DFT results

Hg2SeTe in P-4m2, (100) surface, 15.7 Å film | Stillinger-Weber (force field) | surface energy per unit area 0.46 J/m²
zircon lutetium orthovanadate, (100) facet, 10.5 Å thick film | HISS+SOC (remark: doubtful: it includes the strain energy of another functional's geometry) | surface energy per unit area 0.62 J/m²